free-standing (100) slab of polar orthorhombic (Pca21) ZrO2 with 6 cation layers, polar axis along c, 4 H2O adsorbed on each surface per 26 Å² cell
functional: r2SCAN+rVV10
remark: not checked against measurements; some molecules are loosely bound and turn easily; sensitive to the arrangement of H
mean bond length in cation layer 1 (counted from the face with the higher vacuum level): 2.140 Å
mean bond length in cation layer 2 (counted from the face with the higher vacuum level): 2.145 Å
mean bond length in cation layer 3 (counted from the face with the higher vacuum level): 2.147 Å
mean bond length in cation layer 4 (counted from the face with the higher vacuum level): 2.148 Å
mean bond length in cation layer 5 (counted from the face with the higher vacuum level): 2.149 Å
mean bond length in cation layer 6 (counted from the face with the higher vacuum level): 2.145 Å

HfO2:(Y,Ta) in the polar Pca2₁ phase, on 6.25% and 6.25% of cation sites respectively, ε_biax = 0%, (001) film, one Hf28Y2Ta2O64 SQS, monodomain, axes: 1 long, 3 along P (P = 0 in fluorite)
functional: r2SCAN+rVV10
remark: not checked against measurements
elastic constant C11: 397 GPa
elastic constant C22: 410 GPa
elastic constant C33: 396 GPa
elastic constant C23: 133 GPa
elastic constant C13: 118 GPa
elastic constant C12: 154 GPa

am-InGaZnO4, Zn atom (bonded to 4 O; 2.69 Å from the defect) at interstitial H (charge +1; as a hydroxyl; nearest metals Ga at 2.3 Å, In at 2.6 Å, Ga at 2.6 Å, Zn at 2.7 Å and Ga at 2.9 Å)
functional: DFT (r2SCAN)
remark: not checked against measurements; a learned potential made the glass; without the cell's charged background, about 0.2 eV higher per unit of positive charge; with the core hole its sign may differ
initial-state Zn 1s binding-energy shift (relative to its element's mean in the defect-free film): 0.07 eV
initial-state Zn 1s binding-energy shift (relative to the same atom without the defect): 0.15 eV

fcc Ir(100) under a thin melt-quenched IrO2 layer, layer of 43 atoms per nm², mean of 2 samples, 118 Å² surface cell
functional: PBEsol with spin–orbit coupling + Boltzmann transport
remark: the same calculation in r2SCAN missed its lab check; a learned potential made the layer
diffuseness 1 - p of electron scattering (share of drift momentum lost, 0 if specular): 0.886
added resistivity times thickness per surface of a thick film: 6.81 μΩ cm nm

the gas-phase dissociation GaCl3(CO) → GaCl3 + CO
functional: ωB97M-V//ωB97X-D3(BJ)
remark: not checked against measurements
bond dissociation energy at 0 K: 0.29 eV

bare TiN(100) versus amorphous SiO2 with 4.1 OH per nm², initial uptake of RuO4 after the inhibitor N,N-dimethylaniline (100 Pa; a full layer wherever it stays), precursor at 10 Pa
functional: transition-state theory on rev-vdW-DF2//r2SCAN+rVV10 (no better than guessing on published processes)
remark: this method missed its lab check on sticking probabilities; first steps on ideal surfaces, not a film's selectivity; one patch of a glass that a learned potential made; the limits are for a further step that takes 1 s or no time; the slab has a lower form; this approach missed its lab check on selectivity
lower limit of log10 of the uptake rate on TiN(100) over that on SiO2 (150 °C): 12.2
lower limit of log10 of the uptake rate on TiN(100) over that on SiO2 (250 °C): 10.7
lower limit of log10 of the uptake rate on TiN(100) over that on SiO2 (350 °C): 9.6
upper limit of log10 of the uptake rate on TiN(100) over that on SiO2 (150 °C): 24.7
upper limit of log10 of the uptake rate on TiN(100) over that on SiO2 (250 °C): 23.1
upper limit of log10 of the uptake rate on TiN(100) over that on SiO2 (350 °C): 21.9

silicon dangling-bond defect with one germanium, one oxygen and one silicon neighbor close to the interface of SiO2 on Si0.5Ge0.5(001) strained to the silicon lattice constant, 0.7 Å into the Si0.5Ge0.5 from interface 2, total charge 0, reaction: Si• + H2O → Si-OH + H
functional: RPBE
remark: one path at one site in one model; the released atom ends up bonded, not free; not checked against measurements
energy of the initial state relative to the neutral dangling bond alone and H2O in the gas: 1.47 eV
energy of the transition state relative to the neutral dangling bond alone and H2O in the gas: 1.62 eV

elementary step Mo(OH)Cl2* → MoCl2* + OH* on the Mo/N termination of β-Mo2N(001)
functional: harmonic transition-state theory on optB88-vdW//rev-vdW-DF2
remark: the same calculation in rev-vdW-DF2 missed its lab check on barriers
log10 of the forward rate constant in s⁻¹ (200 °C): 6.8
log10 of the forward rate constant in s⁻¹ (300 °C): 7.9
log10 of the forward rate constant in s⁻¹ (400 °C): 8.7
log10 of the backward rate constant in s⁻¹ (300 °C, per site at unit coverages): 9.7

the gas-phase dissociative ionization e⁻ + BCl(PH3) → BCl + PH3⁺ + 2 e⁻
functional: ωB97M-V//ωB97X-D3(BJ)
remark: not checked against measurements; a ground state's spin is unsure; the neutral has a lower form
thermochemical threshold energy at 0 K: 9.86 eV

cluster of 5 Co atoms on the bare RuO2(110) surface, lowest-energy geometry found, no chemical reaction with the support
functional: r2SCAN+rVV10
remark: this method missed its lab check; rests on an intact structure that is metastable against reacting with the surface; the slab's magnetism may be an artefact
energy to split into adsorbed clusters of 3 and 2 atoms: 1.40 eV

Y-substituted rutile TiO2 with interstitial hydrogen (8-f.u. supercell, 1 Y_Ti, 1 H_i), most stable configuration found, cell and ions fully relaxed, P1 symmetry, ideal rutile axes (a ≤ b)
functional: DFT (LDA)
remark: not checked against measurements
lattice constant a: 4.560 Å
lattice constant b: 4.718 Å
lattice constant c: 2.995 Å
volume per formula unit: 32.18 Å³
largest deviation of a cell angle from 90°: 2.6 degrees

the reaction SiClF3* → SiF3* + Cl* on Mo/Si-terminated tetragonal MoSi2(110)
functional: r2SCAN+rVV10//rev-vdW-DF2
remark: not checked against measurements
reaction energy (each species adsorbed separately): -1.11 eV